crystal, symmetry, system, functional, result
beta-germanium nitride, No. 176, "Fe(Ge) defect, sublattice concentration 1/18", r2SCAN meta-GGA, net spin moment of the cell 4 μB; largest spin moment on one atom 3.070 μB
tetragonal CaSe2Sn, No. 123, -, r2SCAN meta-GGA, shear modulus (Hill average) 30.43 GPa; Young's modulus (Hill average) 76.62 GPa; Poisson's ratio (Hill average) 0.259; longitudinal speed of sound in a polycrystal 4.370 km/s; transverse speed of sound in a polycrystal 2.492 km/s; elastic Debye temperature 275.4 K